Simulation summary

Compound; System; Theory; Remark; Result
CCHC(O)O* → CCHCO* + O* on Pt(111); -; harmonic transition-state theory on r2SCAN+rVV10//rev-vdW-DF2; the same calculation in rev-vdW-DF2 missed its lab check on barriers; "base-10 logarithm of the forward reaction rate constant in s⁻¹ at 200 °C 0.2; base-10 logarithm of the forward reaction rate constant in s⁻¹ at 300 °C 2.4; base-10 logarithm of the forward reaction rate constant in s⁻¹ at 400 °C 4.0; log10 of the backward rate constant in site⁻¹ s⁻¹ at 300 °C and unit coverages 3.8"
surface step H2* → 2 H* over Si-terminated NiSi2(111) carrying 13.0 Ni per nm²; 1.15 nm² cell; harmonic transition-state theory on rev-vdW-DF2; this method missed its lab check on clean surfaces' barriers; "base-10 logarithm of the forward reaction rate constant in s⁻¹ at 200 °C 8.2; base-10 logarithm of the forward reaction rate constant in s⁻¹ at 300 °C 9.0; base-10 logarithm of the forward reaction rate constant in s⁻¹ at 400 °C 9.5; log10 of the backward rate constant in site⁻¹ s⁻¹ at 300 °C and unit coverages 11.5; log10 of the probability of reaction per surface impingement from the gas at 300 °C -1.0"
Zn diffusing along the (10-12)[1-210] STGB of hcp Ru; -; RPBE; "the same calculation in r2SCAN missed its lab check; may depend on the cell's width"; "minimum activation energy over directions, referenced to bulk diffusion -1.15 eV; minimum Q_gb plus segregation energy, relative to lattice diffusion -1.63 eV"
supported Al_3 on the bare CoSi2(111) surface terminated by the Si-Co-Si trilayer; lowest flat-lying form; r2SCAN+rVV10; -; "closest Al···Al contact within the cluster 2.50 angstrom; shortest interatomic distance to Si in the surface 2.42 angstrom; cluster net spin magnetic moment from Hirshfeld analysis 0.0 Bohr magnetons; adhesion energy relative to the free cluster frozen in its supported geometry (positive = bound) 8.94 eV"
bare wurtzite ZnO(10-10); band of the Mo-O stretch of O bonded to Mo (one mode per cell) at the reacting site after the step MoO2Cl2 → MoO2Cl* + Cl*, 1.3 nm² cell; rev-vdW-DF2; "not checked against measurements; the product may have lower forms"; I_IR per cell (E ⊥ surface) 50 km/mol
threefold-coordinated Si atom bonded to two Si and one O, close to the HfSiO4/Si(001) interface; 0.6 Å into the Si from interface 2, the lower (001) face of Si against HfSiO4, total charge 0, reaction: Si• + HCl → Si-Cl + H; r2SCAN; "one path at one site in one model; the released atom ends up bonded, not free; an end point may not be fully relaxed; a higher saddle may be missing; the path dips below its end; only H's modes are counted; not checked against measurements"; "zero-point energy correction to the forward activation energy, with hydrogen -0.036 eV; zero-point energy correction to the forward activation energy, with deuterium -0.025 eV; ZPE(transition state) − ZPE(final state) for hydrogen 0.042 eV; ZPVE correction to the reverse reaction barrier with D 0.030 eV; zero-point energy contribution to ΔE of reaction, with hydrogen -0.078 eV; zero-point energy contribution to ΔE of reaction, with deuterium -0.055 eV"
Ga-Zn-O in the amorphous phase (Ga:Zn at. ratio 2:1); "Zn atom (neighbours O at 1.95, 1.96, 2.03 and 2.46 Å; nearest metal Zn at 3.01 Å; 2.07 Å from the defect) at an O vacancy with one H 3.0 Å away (charge 0; as H on metal; the missing O was bonded to 2 Ga and 2 Zn; the metals nearest to the vacant site are Ga at 1.9 Å, Zn at 2.1 Å, Ga at 2.1 Å, Zn at 3.2 Å and Ga at 3.2 Å)"; HSE06 on r2SCAN geometries; "a learned potential made the glass; this form is never the stable one in HSE06"; "s-channel spin population in the atom's projector augmented-wave sphere 0.012 electrons; p spin population ρ_p inside the atom's PAW sphere 0.012 electrons; d contribution to the atomic spin moment inside the PAW sphere 0.005 electrons"
single Y adatom on the Hf(0001) surface; -; r2SCAN+rVV10; "this method missed its lab check on barriers; the slab's magnetism may be an artefact"; surface migration energy by the hopping mechanism, easiest direction 0.029 eV
interstitial H at the (011) twin boundary in monoclinic HfO2; charge -1, one solute atom per 1.13 nm²; r2SCAN; "not checked against measurements; no finite-size charge correction; the two grains differ in potential"; E_seg at the most stable site, relative to a bulk HfO2 interstitial site (negative = bound) -0.80 eV
amorphous In-Ga oxide (In:Ga = 1:2); "In atom (neighbours O at 2.04, 2.07, 2.14, 2.18 and 2.38 Å; nearest metal Ga at 2.91 Å; 3.25 Å from the defect) at an O vacancy (charge +2; the missing O was bonded to 1 In and 2 Ga; nearest metals Ga at 2.1 Å, Ga at 2.4 Å, Ga at 2.8 Å, In at 3.2 Å and Ga at 3.4 Å)"; LAK ΔSCF on r2SCAN geometries; "not checked against measurements; a learned potential made the glass; includes a lasting rearrangement of the glass; without the cell's charged background, about 0.2 eV higher per unit of positive charge"; In 3d BE shift vs. mean In BE of the defect-free film 0.40 eV
clean GaAs(110) slab; Cl atom (bonded to Cl, and to Ga of the surface) of intact adsorbed Cl2, coverage 0.74 per nm²; r2SCAN ΔSCF on r2SCAN+rVV10 geometries; "not checked against measurements; at best metastable, as a reacted form is lower; less sure, as electrons probably drifted into a level that the hole pulls down"; "ΔBE(Cl 2p3/2) vs. Cl bonded to Cl in Cl2(g) -4.07 eV; core-hole relaxation part of ΔE_B(Cl 2p3/2) w.r.t. Cl bound to a neighbouring Cl in gas-phase Cl2 -3.94 eV"
In-Zn-O in the amorphous phase (In:Zn at. ratio 1:2); O atom (neighbours Zn at 1.99 Å (which has 4 O), Zn at 2.07 Å (4 O), In at 2.10 Å (5 O), In at 2.11 Å (5 O)), defect-free, quenched sample 6, 1 eV broadening, energy scale calibrated to ZnO's measured peak; r2SCAN with a full core hole; "such values missed their lab check; a learned potential made the glass"; "O K-edge absorption onset at a cross section of 0.25 Mb 531.83 eV; O K-edge XAS centroid (528–548 eV) 538.48 eV; position of the 1st of 3 absorption peaks at the O K edge 533.8 eV; photon energy of O K-edge absorption peak 2 of 3 535.4 eV; position of the 3rd of 3 oxygen K-edge X-ray absorption peaks 538.3 eV"